| Compound | System | Functional | Remark | Result |
|---|---|---|---|---|
| AB-type thermal ALD process for Ru on Ru(0001) (A = Ru(DMPD)2, B = CH3OH) | doses: 10 Pa for 2 s then 100 Pa for 10 s, with 5 s purges, dmpd: 2,4-dimethylpentadienyl | a mean-field microkinetic model on RPBE//rev-vdW-DF2 (worse than guessing on published processes) | this model missed its lab check; the model has no sink for the precursor's carbon, so any that stays limits growth; no growth of Ru; that may be false, as this functional puts deposition too far uphill | net Ru atom uptake per ALD cycle at 100 °C 0.00 atoms/nm²; net Ru atom uptake per ALD cycle at 200 °C 0.00 atoms/nm²; net Ru atom uptake per ALD cycle at 300 °C 0.00 atoms/nm²; net Ru atom uptake per ALD cycle at 400 °C 0.00 atoms/nm² |
| thermal ALD of RuSi on Ru/Si-terminated CsCl-type RuSi(110) from Ru(tmm)(CO)3, then Si2H6 | doses: 10 Pa for 2 s then 100 Pa for 10 s, with 5 s purges, tmm: trimethylenemethane | a mean-field microkinetic model on r²SCAN+rVV10//rev-vdW-DF2 (worse than guessing on published processes) | this model missed its lab check; the model has no sink for the precursor's carbon, so any that stays limits growth; no growth of RuSi, with solid C favoured; that may be false, as this functional puts deposition too far uphill | net Ru atom uptake per ALD cycle at 100 °C 0.00 atoms/nm²; net Si atom uptake per ALD cycle at 100 °C 0.00 atoms/nm² |